compound & space group & case & theory & remark & result \\
\hline
Pb₃STeSe & C2/m, #12 & +2.4% biaxial strain in (100), no Poisson relaxation & LDA & - & conduction-band effective mass 0.13 mₑ \\
TiTa4Re5 & P4/mmm & - & r²SCAN & - & second-order elastic constant C44 119.5 GPa; Poisson's ratio (Voigt–Reuss–Hill average) 0.294; polycrystalline P-wave velocity 5.115 km/s; polycrystalline transverse sound velocity 2.764 km/s; Debye temperature from elastic constants 364.7 K \\
Ta₂LuYN₄O₂ & Fmm2, #42 & - & r²SCAN & - & onset energy of strong light absorption (abs. coeff. 10/μm) 2.014 eV; optical reflectivity at a wavelength of 589 nm 31.77 %; n(589 nm) 3.489; optical extinction coefficient at a wavelength of 589 nm 0.550; n(193 nm) 2.116; optical extinction coefficient at a wavelength of 193 nm 1.483 \\
Hg2PoTe & P4/mmm & +3% uniaxial strain along [110] & HSE06 & - & average volume per atom 29.7 Å^3/atom \\
VTiO₄ & Pmc2₁, #26 & biaxial ε∥ = -0.75%, (001) plane & MS2 & - & maximum local spin moment 1.017 μ_B \\
C₆H₁₂O₆Re₂S₂ & P1̄, #2 & at 2 gigapascals & r²SCAN+rVV10 & - & theoretical band gap 2.28 eV \\
Pt₃O₄ & Pm3̄n, #223 & -1.5% [001] uniaxial strain & SevenNet-l3i5 (machine-learned potential) & - & average volume per atom 13.0 Å^3/atom \\
RuMo₃V₄ & P4/mmm, #123 & - & PBEsol & - & optical reflectivity at a wavelength of 589 nm 59.39 %; n(193 nm) 0.775 \\
Pt₂VHfS₈ & P2/m, #10 & - & rev-vdW-DF2 & - & near-Fermi-level density of states (DOS, window half-width ≈ 0.4 eV) 0.416 states/eV per atom; electron spin polarization in an energy window around EF 53.14 %; maximum local spin moment 1.120 μ_B \\
Ba2HfO4 & I4/mmm & +0.5% biaxial strain in the (110) plane & PBEsol & - & out-of-plane strain normal to (110) -0.361 % \\
C₆H₈N₂ & P2₁/c, #14 & at 1.5 gigapascals & r²SCAN+D3(BJ) & - & unit-cell parameter a 5.232 angstrom; b 4.734 angstrom; cell parameter along the c axis 10.44 angstrom; ρ 1.445 g cm⁻³; mean nearest-neighbor separation 1.149 angstrom; distance from nitrogen to the closest atom in its first coordination shell 1.330 angstrom \\
Al₂CuPSe₂ & I4̄m2, #119 & - & r²SCAN & doubtful & conduction-band effective mass 0.51 mₑ \\